First-principles data

KCo2Te2 in Cmmm, double counting: fixed, bands: r2scan, kelvin: 600, wavelength: 5000
functional: r²SCAN+DMFT at 600 K with no U on the anions and a fixed double counting
remark: as a metal, which may be false
DMFT reflectance at 5000 nm: 78 %
DMFT absorption coefficient at 5000 nm: 18.0 per μm
conductivity spectral weight from 0 to 0.5 eV in DMFT, normalised to its band-theory value: 89 %
solar-weighted absorptance of a smooth, flat surface from dynamical mean-field theory: 66 %
light transmittance τv (metal film, thickness 10 nm, DMFT): 66 %